When silver tungsten sulfide [I-42m] is calculated with HSEsol, the ΔH_f is -0.33 eV/atom. When Ca2Yb2Sb2O [I4/mmm] is calculated with r²SCAN+rVV10, the ΔH_f is -1.87 eV/atom. When MnFeAl2 [Pmmm] is calculated with r²SCAN, the ΔH_f is -0.26 eV/atom. When AsIO6 [R3] is calculated with r²SCAN+rVV10, the ΔH_f is -0.59 eV/atom. We ran HSE06 on lithium orthosilicate [P-43m] and found that its ΔH_f is -2.26 eV/atom. As measured, Li4SiO4 (P21/m) has a formation enthalpy of -552.5 kcal/mol (298 K). We ran r²SCAN on CoAlO3 [R3c] and found that its ΔH_f is -2.31 eV/atom. We ran r²SCAN on ThPdSn [P63mc] and found that its ΔH_f is -0.91 eV/atom. We ran r²SCAN on LaCoRuSi2 [I-4m2] and found that its ΔH_f is -0.79 eV/atom.